Simulation summary

r2SCAN run on CrCuFePtW₄ (Pma2, No. 28) finished: largest local moment = 3.24 μ_B, magnetization = 0.11 T, absolute value of the spin polarization at E_F = 6 %